First-principles data

## GaSc2B2P4N (space group Imm2)
PET-MAD-S 1.6 (machine-learned potential) results
remark: without LO-TO splitting
maximum zone-center phonon frequency (no LO-TO splitting): 1070 cm⁻¹

## tetragonal Ag-Cu-Zn compound AgCu₃Zn₄ (space group P4/mmm)
PET-OMat-S (machine-learned potential) results
remark: without LO-TO splitting
maximum zone-center phonon frequency (no LO-TO splitting): 202 cm⁻¹

## hexagonal Nb-Mo-Ru compound NbMo₂Ru₃ (space group P6̄m2)
SevenNet-0 (machine-learned potential) results
remark: without LO-TO splitting
maximum zone-center phonon frequency (no LO-TO splitting): 205 cm⁻¹

## rhombohedral cadmium zirconate (space group R3̄c)
N12 results
remark: without LO-TO splitting
maximum zone-center phonon frequency (no LO-TO splitting): 756 cm⁻¹

## monoclinic barium pyroarsenate (space group C2/m)
MACE-MPA-0 (machine-learned potential) results
remark: without LO-TO splitting
maximum zone-center phonon frequency (no LO-TO splitting): 816 cm⁻¹

## monoclinic C₃₄H₂₈N₄ (space group C2/m), at p = 6 GPa
HSE06+D3(BJ) results
remark: without LO-TO splitting
maximum zone-center phonon frequency (no LO-TO splitting): 3324 cm⁻¹

## cubic ytterbium monoselenide (space group Pm3̄m), lattice fixed to that of PuSe
DFT (r2SCAN) results
remark: without LO-TO splitting
maximum zone-center phonon frequency (no LO-TO splitting): 71 cm⁻¹

## monoclinic Co-Ag-Cu compound Co₃Ag₂Cu₂ (space group Cm)
EAM (force field) results
remark: without LO-TO splitting
maximum zone-center phonon frequency (no LO-TO splitting): 261 cm⁻¹

## cubic Mg-La-Ru compound MgLa₃Ru (space group Pm3̄m)
MACE-MPA-0 (machine-learned potential) results
remark: without LO-TO splitting
maximum zone-center phonon frequency (no LO-TO splitting): 130 cm⁻¹

## monoclinic Si₇C₃ (space group Cm)
PET-OMAD-S (machine-learned potential) results
remark: without LO-TO splitting
maximum zone-center phonon frequency (no LO-TO splitting): 848 cm⁻¹

## tetragonal Ni-Cu-Al compound NiCu₃Al (space group I4mm)
SevenNet-l3i5 (machine-learned potential) results
remark: without LO-TO splitting
maximum zone-center phonon frequency (no LO-TO splitting): 280 cm⁻¹

## tetragonal Ca₂Ag₂STeF₂ (space group P4mm)
rev-vdW-DF2 results
remark: without LO-TO splitting
maximum zone-center phonon frequency (no LO-TO splitting): 311 cm⁻¹

## orthorhombic C₂N₂Te₃ (space group Pnma)
rVV10 results
remark: without LO-TO splitting
maximum zone-center phonon frequency (no LO-TO splitting): 2080 cm⁻¹

## tetragonal Co-Ni-Al compound CoNiAl₂ (space group P4/mmm)
hybrid DFT (HSE06) results
remark: without LO-TO splitting
maximum zone-center phonon frequency (no LO-TO splitting): 398 cm⁻¹

## W4S7Te (space group P3m1)
GFN1-xTB (tight binding) results
remark: without LO-TO splitting
maximum zone-center phonon frequency (no LO-TO splitting): 450 cm⁻¹

## rhombohedral CuSiAsS (space group R3m)
DFT (PBEsol) results
remark: without LO-TO splitting
maximum zone-center phonon frequency (no LO-TO splitting): 549 cm⁻¹